Computed values

- AsScTe (#129), (100) surface, 7.8 Å film: DFT-HSE06 density of states within about 0.2 eV of the Fermi energy 0.054 states/eV per atom
- VPt8 (I4/mmm), (110) surface, 5.9 Å film: DFT-PBEsol density of states within about 0.2 eV of the Fermi energy 0.981 states/eV per atom
- cobalt palladium phosphide CoPdP (#129), (100) surface, 3.6 Å film: DFT-HSE06 (remark: doubtful) density of states within about 0.2 eV of the Fermi energy 0.329 states/eV per atom
- CaGe2P2 (#166): TM density of states within about 0.2 eV of the Fermi energy 0.085 states/eV per atom
- Lu2Ni2In intermetallic, film, in (100) orientation,, about 7 Å thick: WC density of states within about 0.2 eV of the Fermi energy 0.742 states/eV per atom
- Co2Pd6Ni intermetallic (#69), (100) surface, 5.7 Å film: DFT-HSE06 (remark: doubtful: the cells may be in different spin or electronic states, so their differences needn't come from the stated change) density of states within about 0.2 eV of the Fermi energy 0.271 states/eV per atom, electron spin polarization in an energy window around E_F -0.05 %, highest spin magnetic moment among all atomic sites 2.508 Bohr magnetons
- Nb2Cu3Al (P63/mmc), (10-10) surface, 4.3 Å film: r2SCAN+D3(BJ) (remark: doubtful) density of states within about 0.2 eV of the Fermi energy 0.644 states/eV per atom
- MnNi2Cu intermetallic (#139), (100) surface, 7.2 Å film: DFT-PBEsol density of states within about 0.2 eV of the Fermi energy 0.865 states/eV per atom, electron spin polarization in an energy window around E_F 3.53 %, highest spin magnetic moment among all atomic sites 3.747 Bohr magnetons
- erbium thallium selenide ErTlSe2 (#166): PBEsol+SOC density of states within about 0.2 eV of the Fermi energy 1.667 states/eV per atom, highest spin magnetic moment among all atomic sites 2.504 Bohr magnetons, highest atom-resolved orbital moment m_L in absolute value 3.152 Bohr magnetons
- lanthanum silver silicide La2AgSi3 (#187), (11-20) surface, 8.4 Å film: MVS (remark: doubtful) density of states within about 0.2 eV of the Fermi energy 0.578 states/eV per atom
- calcium rhodium indium germanide Ca3RhIn3Ge2 (#189), (10-10) surface, 19.0 Å film: DFT-HSE06 density of states within about 0.2 eV of the Fermi energy 0.530 states/eV per atom
- Ti2Cu3Al (Cmmm), (010) surface, 12.7 Å film: DFT-PBEsol density of states within about 0.2 eV of the Fermi energy 0.865 states/eV per atom, electron spin polarization in an energy window around E_F 6.62 %, highest spin magnetic moment among all atomic sites 0.498 Bohr magnetons